Calculations on Cs2GeSi (100) [I-4c2, #120] with r2SCAN meta-GGA yield a surface energy of 0.2 J/m2.
With r2SCAN meta-GGA, we obtain for Dy12Pb3SnB4 (110) [Im-3m, #229] a surface energy of 1.3 J/m2.
Calculations on Si27As4 (211) [I-43m, #217] with r2SCAN meta-GGA (remark: may be polar) yield a surface energy of 1.5 J/m2.
Calculations on the (021) surface of Lu3S4 [Cmmm] with r2SCAN meta-GGA yield a surface energy of 0.6 J/m2.
Calculations on Mn4FeAs4 (310) [I4/m, #87] with r2SCAN meta-GGA yield a surface energy of 0.6 J/m2.
Calculations on SrIr2As2 (112) [P4/nmm, #129] with r2SCAN meta-GGA yield a surface energy of 0.8 J/m2.
With r²SCAN+rVV10, we obtain for spinel CoRh2S4 (100) a surface energy of 1.2 J/m2.
Calculations on Sc3AlO (110) [Pm-3m, #221] with r²SCAN+rVV10 yield a surface energy of 1.8 J/m2.
Calculations on the (20-1) surface of WO3 [P21/c] with r2SCAN meta-GGA (remark: perhaps lowered by a distortion) yield a surface energy of 0.5 J/m2.
Calculations on ZnSb2 (100) [P21/c, #14] with r²SCAN+rVV10 yield a surface energy of 0.4 J/m2.
With r2SCAN meta-GGA, we obtain for Al5BO5 (10-17) [R3, #146] (remark: may be polar) a surface energy of 1.6 J/m2.
With r2SCAN meta-GGA, we obtain for PdAlSi (110) [F-43m, #216] a surface energy of 1.4 J/m2.
Calculations on the (111) face of germanium ditelluride (GeTe2) [Fdd2, #43] with r2SCAN meta-GGA yield a surface energy of 0.1 J/m2.
Calculations on the (010) surface of Cs6Ta5ReOCl2F32 [P1] with r²SCAN+rVV10 yield a surface energy of 0.2 J/m2.
With r²SCAN+rVV10, we obtain for Ag2CuAsSe4 (112) [I-4, #82] a surface energy of 0.5 J/m2.
Calculations on CoNiB (011) [Fmmm, #69] with r2SCAN meta-GGA yield a surface energy of 2.6 J/m2.